Crystal	Symmetry	Case	Functional	Remark	Result
monoclinic SnGeSi2O8	P2/m, #10	-	DFT-r2SCAN	-	bulk modulus 272 GPa
monoclinic Ta6O	C2/m, #12	(001)-plane biaxial strain: -2.4%	SevenNet-0 (machine-learned potential)	-	volume 16.5 Å³/atom
hexagonal Hg2SSe	P63mc, #186	-	DFT-r2SCAN	without LO-TO splitting	highest zone-center phonon frequency 253 cm-1
cubic zinc hexafluorostannate	Fm-3m, #225	-	DFT-PBEsol	without LO-TO splitting	highest zone-center phonon frequency 632 cm-1